| Crystal | System | Theory | Remark | Nuclear quadrupole coupling constant C_Q of ¹⁷O [MHz] |
|---|---|---|---|---|
| InGaZnO4 (amorphous, quench rate = 3 K/ps) | O atom (bonded to 1 In, 2 Ga and 1 Zn at 1.91 to 2.23 Å), undefected host, quenched structure no. 1 | HSE06 on r2SCAN geometries | such values missed their lab check; a learned potential made the glass | -2.95 |